First-principles data

InGaZnO<sub>4</sub> in a low-density amorphous state at 4.75 g/cm³, Zn atom (bonded to 4 O; 3.57 Å from the defect) at interstitial H (charge +1; as a hydroxyl; nearest metals In at 2.6 Å, In at 2.7 Å, Zn at 3.0 Å, Zn at 3.6 Å and Zn at 3.8 Å) | r²SCAN (remark: not checked against measurements; a learned potential made the glass; without the cell's charged background, about 0.2 eV higher per unit of positive charge; with the core hole its sign may differ) | initial-state ΔBE(Zn 1s) vs. the Zn mean in the defect-free film -0.49 eV | initial-state zinc 1s core-electron binding energy minus that of the same atom without the defect 0.04 eV